Compound & Symmetry & System & Method & Substitution energy [eV] \\
\hline
monoclinic SnIn$_{4}$ & C2/m, #12 & Pb$_{Sn}$ defect, on 1 of 6 sublattice sites & PET-OMat-S (machine-learned potential) & 0.16 \\